DFT results

formula, symmetry, system, theory, remark, result
Cu, Fm-3m, "H atom adsorption on the (111) surface, unreconstructed, with the B step (close-packed, with a triangular microfacet), on the vicinal (332) surface with terraces 11.7 Å wide, one H per 7.6 Å of step, with H at the step, in an hcp hollow, bonded to 1 Cu of the step's edge and 2 Cu of the terrace", PBEsol, -, height above the unrelaxed step edge 0.93 Å; offset from the unrelaxed step edge towards the lower terrace -1.48 Å; shortest H-Cu distance 1.73 Å
amorphous In-Ga-Zn oxide (In:Ga:Zn = 1:2:1), -, "10 O atoms (those within 4 Å of the defect) at interstitial H (charge -1; as H on metal; nearest metals Ga at 1.6 Å, Ga at 2.4 Å, Ga at 2.7 Å, Ga at 2.8 Å and Zn at 3.4 Å)", r2SCAN, "not checked against measurements; a learned potential made the glass; usually not the lowest form at this charge; without the cell's charged background, about 0.2 eV higher per unit of positive charge", mean initial-state O 1s binding-energy shift (relative to the same atoms without the defect) -0.23 eV
β-Si3N4(0001) with 6.0 OH and 6.0 NH per nm², -, "reaction O-H* + Ru(EtCp)2 → O-Ru(EtCp)* + EtCpH (Ru(EtCp)2 = bis(ethylcyclopentadienyl)ruthenium), 1.50 nm² cell", HSE06-D3(BJ)//r2SCAN+rVV10, r2SCAN+rVV10 missed its lab check on barriers; the slab has a lower form, activation barrier (from the adsorbed state) 1.93 eV; transition-state energy (relative to the separated reactants) 0.98 eV
pristine GaN(10-10), -, "etch step HCl(g) → Cl (on 1 Ga) + H (on 1 N) (HCl splitting its H-Cl bond, starting over Ga and N), 0.99 nm² cell", HSE06-D3(BJ)//r2SCAN+rVV10, -, "calculated gap of the thin slab with its surface states (before the step) 2.82 eV; highest occupied level of the slab (before the step, relative to vacuum) -6.32 eV; lowest unoccupied level of the slab (before the step, relative to vacuum) -3.50 eV; calculated gap of the thin slab with its surface states (with the products adsorbed) 2.89 eV"
adsorbed Si(CH3)3(OC(CH3)(CHC(CH3)(O))) species on the (111) facet of Ir, -, -, rev-vdW-DF2, this method missed its lab check, "adsorption energy (negative if bound) -2.21 eV; formation energy (against CH4(g), H2O(g), SiH4(g) and H2(g)) 3.50 eV"
formation of IrH(CH2CHCH2)(NH2)(CO)2 from Ir(CH2CHCH2)(CO)2 and NH3 by gas-phase oxidative addition, -, -, transition-state theory with Eckart tunneling on CCSD(T)//ωB97X-D3(BJ), "the same calculation in ωB97M-V missed its lab check on rates; may be far slower at low pressure; its basis overbinds saddles with such heavy atoms, so the barrier is probably too low", "log10 of the rate constant in cm³ molecule⁻¹ s⁻¹ (100 °C, high-pressure limit) -32.2; log10 of the rate constant in cm³ molecule⁻¹ s⁻¹ (200 °C, high-pressure limit) -28.3; log10 of the rate constant in cm³ molecule⁻¹ s⁻¹ (300 °C, high-pressure limit) -25.7; log10 of the rate constant in cm³ molecule⁻¹ s⁻¹ (400 °C, high-pressure limit) -23.8"
CC(O)O adsorbed on Ru(0001), -, -, RPBE//rev-vdW-DF2, the same calculation in rev-vdW-DF2 missed its lab check, "formation energy (against CH4(g), H2O(g) and H2(g)) 3.89 eV"
quartz (SiO2), P3_221, "Os_Si defect, charge +1, spin 1/2, about C2 symmetry, nucleus: Si with 4 O at 1.60 to 1.62 Å, 5.56 Å from the atom with the most spin, mean of 2 alike", HSE06, -, net spin on the atom (in its Voronoi cell) 0.000 electrons